Calculated properties

According to r2SCAN+rVV10, a-Al0.53Ba0.22Hf0.13Sr0.12O1.395 (remark: a learned potential made the glass; this method failed its lab check; its conductivities tend to be low) has an AF thermal conductivity at 100 K of 0.339 W/mK, an AF thermal conductivity at 150 K of 0.459 W/mK, an AF thermal conductivity at 200 K of 0.545 W/mK, an AF thermal conductivity at 250 K of 0.607 W/mK, an AF thermal conductivity at 400 K of 0.710 W/mK and an AF thermal conductivity at 500 K of 0.743 W/mK.
At the r2SCAN+rVV10 level, a-Ge0.15Te0.35Se0.5 (remark: a learned potential made the glass; this method failed its lab check; its conductivities tend to be low) shows an AF thermal conductivity at 600 K of 0.126 W/mK.
According to r2SCAN+rVV10, a-Ga0.22Se0.78 (remark: a learned potential made the glass; this method failed its lab check; its conductivities tend to be low) has an AF thermal conductivity at 100 K of 0.141 W/mK, an AF thermal conductivity at 150 K of 0.149 W/mK, an AF thermal conductivity at 200 K of 0.153 W/mK, an AF thermal conductivity at 250 K of 0.155 W/mK, an AF thermal conductivity at 400 K of 0.157 W/mK and an AF thermal conductivity at 500 K of 0.157 W/mK.
According to r2SCAN+rVV10, a-La0.54Ti0.46O1.73 (remark: a learned potential made the glass; this method failed its lab check; its conductivities tend to be low) has an AF thermal conductivity at 100 K of 0.398 W/mK, an AF thermal conductivity at 150 K of 0.546 W/mK, an AF thermal conductivity at 200 K of 0.655 W/mK, an AF thermal conductivity at 250 K of 0.733 W/mK, an AF thermal conductivity at 400 K of 0.856 W/mK and an AF thermal conductivity at 500 K of 0.894 W/mK.
According to r2SCAN+rVV10, amorphous Sn74In19Si7 oxide (remark: a learned potential made the glass; this method failed its lab check; its conductivities tend to be low) has an AF thermal conductivity at 600 K of 0.863 W/mK.
According to r2SCAN+rVV10, a-Ti0.89Si0.11O2 (remark: a learned potential made the glass; this method failed its lab check; its conductivities tend to be low) has an AF thermal conductivity at 600 K of 1.32 W/mK.
At the r2SCAN+rVV10 level, amorphous Ta94Hf6 oxide (remark: a learned potential made the glass; this method failed its lab check; its conductivities tend to be low) shows an AF thermal conductivity at 600 K of 0.779 W/mK.
According to r2SCAN+rVV10, a-Ge0.07Sb0.1Se0.83 (remark: a learned potential made the glass; this method failed its lab check; its conductivities tend to be low) has an AF thermal conductivity at 600 K of 0.138 W/mK.
At the r2SCAN+rVV10 level, a-Ta0.73Hf0.19Nb0.08O2.405 (remark: a learned potential made the glass; this method failed its lab check; its conductivities tend to be low) shows an AF thermal conductivity at 600 K of 0.814 W/mK.
According to r2SCAN+rVV10, amorphous Si67Ca33 oxynitride with 18% N (remark: a learned potential made the glass; this method failed its lab check; its conductivities tend to be low) has an AF thermal conductivity at 600 K of 1.04 W/mK.
According to r2SCAN+rVV10, a-Ge0.5As0.17Se0.24S0.09 (remark: a learned potential made the glass; this method failed its lab check; its conductivities tend to be low) has an AF thermal conductivity at 100 K of 0.198 W/mK, an AF thermal conductivity at 150 K of 0.215 W/mK, an AF thermal conductivity at 200 K of 0.223 W/mK, an AF thermal conductivity at 250 K of 0.226 W/mK, an AF thermal conductivity at 400 K of 0.230 W/mK and an AF thermal conductivity at 500 K of 0.231 W/mK.
At the r2SCAN+rVV10 level, a-In0.41Sn0.23Zn0.22W0.14O1.715 (remark: a learned potential made the glass; this method failed its lab check; its conductivities tend to be low) shows an AF thermal conductivity at 600 K of 0.806 W/mK.
According to r2SCAN+rVV10, a-Si–B–N (10 at.% Si, 75 at.% B and 15 at.% N, 2.677 g/cc) (remark: a learned potential made the glass; this method failed its lab check; its conductivities tend to be low) has an AF thermal conductivity at 600 K of 1.85 W/mK.
At the r2SCAN+rVV10 level, a-Si-N-H (31 at.% N and 5 at.% H, balance Si, 2.608 g/cc) (remark: a learned potential made the glass; this method failed its lab check; its conductivities tend to be low) shows an AF thermal conductivity at 100 K of 0.425 W/mK, an AF thermal conductivity at 150 K of 0.610 W/mK, an AF thermal conductivity at 200 K of 0.730 W/mK, an AF thermal conductivity at 250 K of 0.808 W/mK, an AF thermal conductivity at 400 K of 0.924 W/mK and an AF thermal conductivity at 500 K of 0.958 W/mK.
According to r2SCAN+rVV10, amorphous Al71Hf29 oxide (remark: a learned potential made the glass; this method failed its lab check; its conductivities tend to be low) has an AF thermal conductivity at 600 K of 1.28 W/mK.
According to r2SCAN+rVV10, a-Bi0.13Al0.08Te0.79O1.895 (remark: a learned potential made the glass; this method failed its lab check; its conductivities tend to be low) has an AF thermal conductivity at 100 K of 0.292 W/mK, an AF thermal conductivity at 150 K of 0.373 W/mK, an AF thermal conductivity at 200 K of 0.430 W/mK, an AF thermal conductivity at 250 K of 0.472 W/mK, an AF thermal conductivity at 400 K of 0.539 W/mK and an AF thermal conductivity at 500 K of 0.561 W/mK.